{"formula": "bare Ge(111), with adatoms and rest atoms (2×2)", "case": "etch step CH2F2(g) → CH2F (on 1 Ge) + F (on 1 Ge) (CH2F2 breaking its C-F bond), 1.66 nm² cell", "xc": "r2SCAN+rVV10", "fluorine–carbon separation in the transition state for the bond that breaks [Å]": 1.87, "ν_imag(TS) (lower bound) [1/cm]": 484}